r²SCAN+rVV10 predicts that a fcc Au(100)/monoclinic HfO$_{2}$(11$\bar{1}$) stack has a shortest distance across the interface of 2.19 Å and an interfacial dipole shift of 0.442 eV. r²SCAN+rVV10 gives a L12 Ni$_{3}$Si(111)/hexagonal CuS(0001) stack a shortest distance across the interface of 2.16 Å.